Relaxed structures from a DFT study of Ge on Al's site at the threading mixed (a+c) dislocation in AlN (P63mc)

They can include metastable forms and reference structures, such as a clean host or a free molecule. Learned potentials proposed many of the starting structures, and made any amorphous part.

The defect in the dipole's cell (Al335GeN336, charge -1), relaxed in r2SCAN:
672
Lattice="18.421 -18.8895 1.8583 18.7425 18.8895 -2.6399 0 0 9.9566" pbc="T T T"
N 22.89 11.659 -1.552
N 16.71 11.734 -1.476
Al 27.493 7.241 -1.414
N 19.829 11.698 -1.431
N 15.307 14.478 -1.375
Al 25.938 9.858 -1.276
N 18.46 14.417 -1.254
N 21.548 14.378 -1.286
Al 26.078 4.575 -1.053
Al 24.441 7.208 -1.085
Al 13.5 9.941 -1.145
Al 15.114 7.203 -0.996
Al 22.876 9.874 -1.005
Al 24.457 12.523 -1.025
N 17.3 17.146 -0.967
N 20.38 17.098 -0.979
Al 18.264 7.214 -0.884
Al 21.373 7.203 -0.913
Al 16.657 9.917 -0.942
Al 19.788 9.896 -0.895
Al 15.141 12.645 -0.938
Al 27.885 2.008 -0.777
Al 16.84 4.516 -0.794
Al 19.966 4.519 -0.767
Al 23.045 4.52 -0.843
Al 18.296 12.6 -0.8
Al 21.401 12.571 -0.828
Al 24.846 1.849 -0.669
Al 34.454 1.008 -0.644
Al 18.688 1.821 -0.573
Al 21.774 1.82 -0.597
Al 16.941 15.331 -0.609
Al 20.055 15.285 -0.583
Al 29.6 -0.513 -0.528
Al 31.282 1.442 -0.548
Al 23.601 -0.88 -0.374
Al 26.677 -0.81 -0.383
N 31.931 4.821 -0.339
Al 18.888 18.012 -0.281
Al 25.466 -3.566 -0.095
Al 9.438 0.45 -0.067
Al 33.388 3.741 -0.107
N 30.382 -4.305 -0.013
N 7.094 4.412 -0.011
Al 28.652 -3.461 0.126
Al 6.545 0.776 0.055
Al 3.484 0.868 0.06
Al 27.194 -6.248 0.199
Al 13.182 -3.678 0.235
N 28.958 4.713 0.303
N 8.837 7.097 0.31
Al 5.425 3.536 0.39
Ge 30.522 3.661 0.481
N 10.376 4.268 0.487
N 27.44 7.269 0.466
N 10.409 9.912 0.468
Al 30.357 -6.134 0.555
N 8.713 -4.664 0.628
Al 8.618 3.431 0.606
N 25.894 9.891 0.609
Al 11.768 -6.368 0.704
Al 7.195 6.206 0.706
N 11.968 7.113 0.661
N 7.169 -7.272 0.786
N 26.06 4.561 0.827
N 24.418 7.214 0.801
N 13.523 9.94 0.772
N 32.649 -1.643 0.904
Al 29.033 6.431 0.884
N 15.129 7.19 0.917
N 22.851 9.89 0.887
N 24.407 12.565 0.862
Al 10.256 -9.015 0.968
Al 10.268 -3.878 0.993
N 13.682 4.41 0.969
N 23.052 4.508 1.05
Al 10.364 6.123 1.05
N 18.273 7.207 1.019
N 21.37 7.201 0.983
Al 27.471 9.019 1.035
N 16.666 9.92 0.965
N 19.78 9.904 1.004
N 15.158 12.659 0.973
Al 32.236 -3.44 1.086
N 27.959 1.954 1.107
N 16.86 4.495 1.114
N 19.981 4.506 1.133
N 18.284 12.618 1.103
N 21.37 12.597 1.068
Al 8.741 -6.414 1.197
N 5.813 -4.574 1.162
N 24.878 1.824 1.228
Al 11.94 8.971 1.204
N 29.555 -0.563 1.346
N 34.534 1.021 1.254
N 12.503 1.611 1.335
N 15.611 1.764 1.32
N 18.709 1.802 1.329
N 21.797 1.802 1.304
Al 25.993 6.347 1.299
N 20.009 15.318 1.319
N 16.904 15.352 1.297
N 31.536 1.174 1.36
Al 27.644 3.749 1.372
Al 13.559 6.258 1.424
Al 24.411 8.986 1.366
Al 13.518 11.782 1.366
N 7.79 -1.968 1.498
N 20.533 -0.906 1.54
N 23.613 -0.901 1.526
N 26.67 -0.842 1.508
Al 12.164 3.439 1.547
Al 22.937 6.306 1.542
Al 15.078 9.022 1.463
Al 22.907 11.654 1.536
N 4.718 -1.836 1.602
N 11.325 -1.326 1.637
N 14.359 -0.992 1.639
N 17.448 -0.916 1.575
Al 34.246 -0.802 1.593
Al 24.63 3.633 1.639
Al 16.719 6.315 1.601
Al 19.846 6.312 1.636
Al 18.224 9.012 1.583
Al 21.334 8.99 1.551
Al 16.692 11.723 1.595
Al 19.825 11.688 1.647
N 18.847 18.051 1.618
N 22.32 -14.388 1.712
N 19.203 -14.336 1.723
Al 7.374 -3.749 1.725
N 22.353 -3.618 1.745
Al 15.327 3.584 1.723
Al 15.256 14.449 1.689
N 19.254 -3.61 1.762
N 25.485 -3.595 1.813
Al 31.313 -0.599 1.785
N 9.412 0.483 1.796
Al 18.459 3.615 1.78
Al 21.56 3.612 1.755
N 33.38 3.761 1.761
Al 18.432 14.393 1.819
Al 21.532 14.357 1.797
Al 18.821 -17.974 1.941
N 16.154 -14.255 1.872
N 20.932 -11.685 1.874
N 24.08 -11.737 1.936
N 22.553 -9.019 1.941
N 20.946 -6.315 1.883
N 24.071 -6.322 1.927
N 16.182 -3.628 1.869
N 6.556 0.817 1.945
Al 23.388 0.919 1.943
Al 26.502 0.998 1.868
Al 29.667 1.426 1.9
N 17.838 -11.636 1.967
N 19.436 -8.986 1.961
N 17.852 -6.299 1.965
Al 4.382 -3.645 1.976
N 28.671 -3.487 2.026
Al 14.132 0.837 2.015
N 3.509 0.896 1.959
Al 17.205 0.9 1.997
Al 20.293 0.908 1.981
Al 33.061 1.961 2.028
N 16.354 -8.959 2.126
N 25.697 -9.03 2.066
N 27.221 -6.267 2.109
N 13.157 -3.751 2.103
Al 17.271 17.122 2.099
Al 20.35 17.073 2.095
Al 20.722 -15.296 2.211
N 14.782 -11.561 2.229
N 14.785 -6.329 2.184
Al 19.029 -1.799 2.216
Al 22.114 -1.798 2.193
Al 25.207 -1.76 2.205
Al 28.298 -1.63 2.198
Al 11.172 0.523 2.182
Al 17.649 -15.254 2.288
Al 15.956 -1.819 2.288
Al 9.489 -1.496 2.337
Al 6.336 -1.019 2.278
Al 3.23 -0.925 2.331
N 5.45 3.572 2.297
Al 19.368 -12.58 2.448
Al 22.471 -12.618 2.427
N 13.271 -8.949 2.442
Al 20.825 -4.504 2.386
Al 23.946 -4.496 2.412
Al 12.905 -1.962 2.398
N 30.386 3.683 2.383
Al 20.985 -9.902 2.515
Al 19.411 -7.196 2.529
Al 22.513 -7.21 2.503
N 30.407 -6.146 2.476
Al 17.75 -4.499 2.459
N 8.632 3.435 2.496
Al 16.308 -12.524 2.626
N 11.72 -11.553 2.65
Al 17.902 -9.874 2.615
Al 24.107 -9.931 2.563
Al 25.653 -7.196 2.612
N 11.715 -6.329 2.584
Al 27.124 -4.414 2.562
N 7.223 6.224 2.616
Al 16.352 -7.19 2.693
Al 14.724 -4.543 2.655
Al 8.187 1.591 2.652
Al 5.104 1.741 2.656
Al 2.021 1.801 2.656
Al 31.92 4.586 2.719
Al 27.248 -9.948 2.759
N 10.2 -8.975 2.849
N 10.142 -3.65 2.763
N 28.965 6.366 2.763
Al 14.848 -9.829 2.872
Al 28.802 -7.122 2.872
N 27.425 8.987 2.919
Al 13.297 -12.418 3.032
Al 13.299 -7.193 3.007
N 32.168 -3.465 2.968
N 10.42 6.123 2.972
N 8.684 -6.352 3.076
Al 11.704 -4.543 3.1
Al 30.425 -4.302 3.07
Al 7.095 4.374 3.051
N 11.974 8.958 3.121
N 27.529 3.67 3.24
N 25.933 6.314 3.186
Al 11.787 -9.826 3.256
N 13.587 6.242 3.334
N 24.372 8.97 3.256
N 13.544 11.789 3.283
Al 10.261 -7.235 3.446
N 12.145 3.45 3.439
Al 29.111 4.605 3.419
N 22.893 6.283 3.437
Al 8.807 7.087 3.371
N 15.096 9.018 3.374
N 21.314 8.984 3.448
N 22.89 11.659 3.427
N 34.215 -0.769 3.492
N 24.558 3.592 3.531
N 16.714 6.301 3.506
N 19.82 6.295 3.536
N 18.221 9.012 3.486
Al 10.381 9.911 3.53
N 16.705 11.743 3.504
N 19.827 11.7 3.547
N 7.276 -3.661 3.592
N 15.305 3.563 3.629
Al 10.421 4.296 3.572
Al 27.494 7.235 3.56
N 15.295 14.508 3.609
Al 8.831 -4.619 3.746
N 31.272 -0.602 3.664
N 18.423 3.59 3.684
N 21.509 3.581 3.654
Al 11.95 7.126 3.721
Al 25.939 9.856 3.703
N 18.457 14.423 3.725
N 21.547 14.379 3.692
N 18.859 -17.948 3.842
N 23.331 0.878 3.844
N 26.429 0.944 3.771
N 29.541 1.307 3.791
Al 13.5 9.945 3.833
Al 7.216 -7.253 3.884
N 4.317 -3.599 3.868
N 14.104 0.802 3.911
N 17.168 0.867 3.896
N 20.246 0.874 3.882
N 33.032 2.036 3.911
Al 26.081 4.578 3.925
Al 24.442 7.208 3.893
Al 32.641 -1.668 3.999
Al 13.659 4.454 4.03
Al 15.114 7.205 3.982
Al 16.655 9.923 4.036
Al 22.876 9.874 3.973
Al 24.457 12.523 3.953
Al 15.135 12.66 4.041
N 20.378 17.101 3.999
N 17.296 17.162 4.006
N 20.744 -15.269 4.115
N 18.985 -1.833 4.115
N 22.072 -1.833 4.094
N 25.166 -1.804 4.108
N 28.24 -1.702 4.095
N 11.154 0.555 4.058
Al 23.047 4.52 4.135
Al 18.264 7.215 4.094
Al 21.373 7.203 4.065
Al 19.787 9.898 4.083
N 17.664 -15.226 4.184
N 15.913 -1.859 4.184
N 9.429 -1.384 4.241
N 6.279 -0.965 4.181
N 3.178 -0.879 4.232
Al 27.902 2.018 4.182
Al 16.841 4.516 4.184
Al 19.966 4.519 4.211
Al 18.294 12.605 4.179
Al 21.4 12.572 4.15
N 19.371 -12.559 4.345
N 22.485 -12.594 4.33
Al 5.826 -4.595 4.259
N 20.793 -4.527 4.286
N 23.926 -4.521 4.319
N 12.884 -2.018 4.277
Al 34.48 0.981 4.343
Al 31.404 1.212 4.264
Al 24.858 1.848 4.301
N 20.98 -9.893 4.415
N 19.386 -7.205 4.425
N 22.503 -7.218 4.407
N 17.706 -4.529 4.353
Al 12.504 1.677 4.405
Al 15.596 1.794 4.394
Al 18.689 1.821 4.405
Al 21.778 1.82 4.38
Al 16.943 15.343 4.371
Al 20.056 15.287 4.396
N 16.296 -12.511 4.514
N 17.88 -9.868 4.508
N 24.118 -9.926 4.471
N 25.66 -7.211 4.525
N 14.662 -4.579 4.54
N 27.113 -4.454 4.478
Al 29.574 -0.519 4.453
N 8.137 1.654 4.544
Al 17.368 -17.041 4.567
N 16.307 -7.208 4.582
Al 7.736 -2.041 4.598
Al 20.515 -0.888 4.618
Al 23.597 -0.878 4.606
Al 26.666 -0.804 4.597
N 1.978 1.844 4.556
N 5.064 1.788 4.556
N 31.836 4.655 4.613
N 27.275 -9.959 4.676
Al 4.685 -1.868 4.679
Al 11.293 -1.21 4.733
Al 14.345 -0.951 4.716
Al 17.432 -0.892 4.652
Al 18.889 18.014 4.701
Al 19.235 -14.372 4.805
Al 22.338 -14.417 4.786
N 14.803 -9.851 4.76
N 28.831 -7.144 4.791
Al 19.241 -3.594 4.841
Al 22.335 -3.599 4.818
Al 33.388 3.701 4.848
N 13.246 -12.489 4.904
N 13.242 -7.224 4.892
Al 25.463 -3.565 4.882
Al 9.438 0.451 4.911
Al 16.194 -14.315 4.961
Al 20.943 -11.699 4.951
Al 24.073 -11.749 5.005
Al 19.442 -8.989 5.042
Al 22.546 -9.017 5.015
Al 17.855 -6.292 5.049
Al 20.938 -6.303 4.961
Al 24.054 -6.305 4.999
N 11.62 -4.625 4.969
N 30.372 -4.297 4.958
Al 16.18 -3.604 4.954
Al 6.545 0.777 5.034
Al 3.485 0.867 5.039
N 7.094 4.413 4.967
Al 17.863 -11.66 5.051
N 11.741 -9.864 5.138
Al 25.677 -9.027 5.133
Al 28.646 -3.46 5.1
Al 16.372 -8.974 5.218
Al 27.193 -6.246 5.176
Al 13.181 -3.679 5.215
Al 14.819 -11.63 5.33
N 10.204 -7.27 5.326
Al 14.804 -6.316 5.28
N 28.999 4.614 5.289
N 8.837 7.097 5.289
Al 5.424 3.537 5.368
N 27.444 7.246 5.437
N 10.409 9.913 5.446
Al 13.312 -8.979 5.537
Al 30.356 -6.125 5.532
N 10.376 4.268 5.465
N 8.712 -4.664 5.607
Al 8.618 3.431 5.584
N 11.968 7.113 5.639
N 25.9 9.882 5.587
Al 11.768 -6.369 5.684
Al 30.565 3.8 5.709
Al 7.194 6.206 5.685
N 13.523 9.941 5.75
Al 11.789 -11.619 5.755
N 7.169 -7.273 5.765
N 26.061 4.556 5.806
Al 29.027 6.378 5.843
N 24.42 7.21 5.78
N 24.41 12.561 5.841
Al 10.257 -9.016 5.949
N 32.65 -1.582 5.905
N 13.682 4.41 5.948
N 15.129 7.191 5.895
N 16.666 9.922 5.943
N 22.852 9.889 5.865
N 15.156 12.668 5.949
Al 10.268 -3.877 5.974
N 23.051 4.507 6.028
Al 10.364 6.123 6.028
N 18.273 7.208 5.997
N 21.37 7.201 5.961
Al 27.476 9 6.01
N 19.78 9.905 5.983
N 21.37 12.597 6.047
N 5.813 -4.574 6.141
Al 32.238 -3.397 6.096
N 27.925 1.933 6.067
N 16.86 4.495 6.092
N 19.98 4.506 6.111
N 18.284 12.621 6.081
Al 8.741 -6.414 6.176
N 31.378 1.425 6.167
N 24.872 1.82 6.201
Al 11.94 8.972 6.182
N 29.57 -0.585 6.313
N 34.473 1.045 6.251
N 12.503 1.611 6.313
N 15.611 1.763 6.298
N 18.708 1.801 6.307
N 21.796 1.802 6.281
Al 25.993 6.341 6.281
Al 24.412 8.983 6.344
Al 13.519 11.784 6.343
N 20.01 15.32 6.297
N 16.905 15.361 6.275
Al 27.634 3.725 6.35
Al 13.559 6.258 6.402
Al 15.078 9.022 6.441
N 17.322 -16.997 6.469
N 7.789 -1.968 6.477
N 20.533 -0.907 6.519
N 23.615 -0.902 6.506
N 26.678 -0.845 6.495
Al 12.164 3.439 6.525
Al 22.936 6.305 6.52
Al 21.335 8.99 6.53
Al 22.908 11.653 6.515
N 4.717 -1.835 6.581
N 11.323 -1.328 6.616
N 14.358 -0.993 6.618
N 17.447 -0.917 6.553
Al 34.258 -0.788 6.599
Al 24.627 3.629 6.616
Al 16.719 6.315 6.579
Al 19.845 6.312 6.614
Al 18.224 9.013 6.56
Al 16.691 11.727 6.572
Al 19.825 11.689 6.626
N 18.85 18.053 6.599
N 22.319 -14.388 6.69
N 19.201 -14.338 6.702
Al 7.374 -3.749 6.703
N 19.252 -3.612 6.74
N 22.353 -3.619 6.723
Al 31.324 -0.495 6.747
Al 15.327 3.583 6.701
Al 21.559 3.611 6.733
N 33.372 3.803 6.725
Al 15.257 14.46 6.67
N 16.144 -14.269 6.847
N 16.181 -3.631 6.847
N 25.485 -3.598 6.79
N 9.412 0.483 6.774
Al 18.458 3.615 6.758
Al 18.432 14.396 6.798
Al 21.533 14.357 6.775
Al 18.827 -17.978 6.922
N 20.931 -11.685 6.852
N 24.08 -11.737 6.914
N 17.833 -11.642 6.944
N 19.433 -8.989 6.939
N 22.552 -9.02 6.92
N 17.849 -6.304 6.943
N 20.945 -6.316 6.862
N 24.071 -6.323 6.905
N 6.554 0.817 6.924
N 3.503 0.897 6.938
Al 23.382 0.918 6.922
Al 26.474 0.99 6.861
Al 29.528 1.293 6.862
N 25.697 -9.03 7.044
Al 4.382 -3.644 6.955
N 28.669 -3.491 6.999
Al 14.131 0.836 6.994
Al 17.205 0.9 6.975
Al 20.292 0.907 6.959
Al 32.986 2.026 7.027
N 16.345 -8.974 7.106
N 27.22 -6.268 7.086
N 13.156 -3.754 7.081
Al 17.274 17.128 7.089
Al 20.352 17.074 7.076
Al 20.722 -15.297 7.19
N 14.766 -11.605 7.211
N 14.782 -6.335 7.164
Al 19.028 -1.8 7.194
Al 22.115 -1.8 7.172
Al 25.209 -1.765 7.186
Al 28.306 -1.644 7.194
Al 11.172 0.523 7.16
Al 17.648 -15.258 7.265
Al 15.955 -1.821 7.266
Al 9.487 -1.493 7.315
Al 6.335 -1.019 7.257
Al 3.229 -0.924 7.31
N 5.448 3.572 7.275
Al 19.368 -12.581 7.425
Al 22.47 -12.618 7.405
N 13.268 -8.966 7.419
Al 17.748 -4.503 7.437
Al 20.824 -4.505 7.364
Al 23.946 -4.497 7.39
Al 12.904 -1.965 7.377
Al 20.984 -9.902 7.493
Al 24.107 -9.931 7.541
Al 19.41 -7.198 7.507
Al 22.512 -7.211 7.481
N 30.407 -6.143 7.455
Al 27.123 -4.416 7.542
N 8.631 3.434 7.474
N 30.431 3.768 7.485
Al 16.311 -12.539 7.608
N 11.722 -11.593 7.627
Al 17.9 -9.879 7.594
Al 25.653 -7.197 7.59
N 11.716 -6.336 7.563
Al 14.723 -4.548 7.634
Al 8.187 1.591 7.631
Al 5.101 1.742 7.634
Al 2.014 1.802 7.635
N 7.223 6.223 7.594
Al 27.248 -9.948 7.737
Al 16.349 -7.199 7.671
N 10.143 -3.656 7.744
N 28.956 6.383 7.721
Al 14.839 -9.855 7.849
N 10.206 -8.991 7.829
Al 28.802 -7.121 7.85
Al 31.966 4.665 7.768
N 27.424 8.989 7.895
Al 13.285 -12.505 7.976
Al 13.298 -7.205 7.985
N 32.162 -3.441 7.961
Al 7.095 4.373 8.03
N 10.419 6.123 7.95
N 8.687 -6.359 8.055
Al 11.704 -4.55 8.079
Al 30.427 -4.302 8.053
N 11.974 8.956 8.099
Al 11.79 -9.857 8.235
N 27.524 3.661 8.216
N 25.935 6.314 8.168
N 24.372 8.969 8.234
N 13.587 6.241 8.312
Al 8.807 7.087 8.349
N 13.546 11.782 8.26
Al 10.263 -7.247 8.423
N 12.145 3.449 8.417
Al 29.077 4.64 8.399
N 22.893 6.282 8.415
N 15.096 9.016 8.352
N 21.315 8.984 8.426
N 34.23 -0.751 8.485
N 24.554 3.591 8.508
N 16.714 6.3 8.484
N 19.82 6.295 8.514
N 18.223 9.009 8.464
Al 10.382 9.91 8.508
N 7.278 -3.664 8.569
N 31.317 -0.465 8.607
N 15.305 3.562 8.607
N 21.507 3.581 8.632
Al 10.421 4.296 8.55
Al 8.831 -4.625 8.723
N 29.435 1.211 8.705
N 18.423 3.589 8.662
Al 11.95 7.125 8.699
N 18.841 -17.944 8.824
N 4.318 -3.6 8.847
N 23.323 0.878 8.823
N 26.404 0.941 8.762
Al 7.219 -7.26 8.861
N 14.104 0.802 8.889
N 17.167 0.867 8.874
N 20.244 0.874 8.86
N 32.997 2.088 8.909
Al 32.624 -1.606 8.974
N 11.153 0.555 9.036
Al 13.659 4.453 9.009
N 20.742 -15.268 9.093
N 18.986 -1.832 9.093
N 22.074 -1.834 9.073
N 25.171 -1.809 9.086
N 28.262 -1.721 9.086
N 17.659 -15.221 9.16
Al 5.827 -4.598 9.237
N 15.914 -1.858 9.162
N 9.43 -1.384 9.218
N 6.28 -0.966 9.16
N 3.18 -0.88 9.211
N 19.372 -12.558 9.322
N 22.485 -12.594 9.308
N 17.707 -4.527 9.33
N 20.794 -4.527 9.264
N 23.927 -4.522 9.298
N 12.885 -2.018 9.256
N 20.981 -9.893 9.393
N 24.118 -9.926 9.449
N 19.387 -7.203 9.403
N 22.504 -7.218 9.385
Al 12.504 1.677 9.383
Al 15.595 1.794 9.372
Al 17.346 -17.031 9.55
N 16.302 -12.502 9.494
N 17.884 -9.864 9.486
N 25.66 -7.212 9.503
N 14.663 -4.578 9.518
N 27.116 -4.457 9.458
N 8.137 1.653 9.522
N 1.977 1.845 9.534
N 5.064 1.788 9.534
N 16.31 -7.203 9.559
Al 7.737 -2.044 9.576
Al 17.433 -0.892 9.63
Al 20.516 -0.888 9.595
N 27.275 -9.96 9.654
N 14.808 -9.838 9.732
Al 4.686 -1.868 9.658
Al 11.293 -1.209 9.711
Al 14.345 -0.95 9.694
Al 19.233 -14.371 9.784
Al 22.337 -14.417 9.764
N 13.257 -12.457 9.849
N 28.832 -7.146 9.768
Al 19.242 -3.593 9.819
Al 22.337 -3.599 9.797
Al 16.196 -14.304 9.942
Al 20.944 -11.699 9.93
N 13.243 -7.222 9.869
Al 20.94 -6.302 9.939
N 11.622 -4.625 9.947
Al 16.181 -3.603 9.932
Al 17.868 -11.655 10.032
Al 24.073 -11.749 9.983
Al 19.444 -8.987 10.02
Al 22.547 -9.016 9.994
Al 17.857 -6.289 10.026
Al 24.055 -6.306 9.978
N 11.743 -9.86 10.115
Al 25.677 -9.028 10.112
Al 16.376 -8.967 10.193
Al 14.824 -11.609 10.3
N 10.205 -7.269 10.303
Al 14.805 -6.314 10.256
Al 13.314 -8.976 10.513
Al 11.789 -11.616 10.726
N 17.316 -16.987 11.443
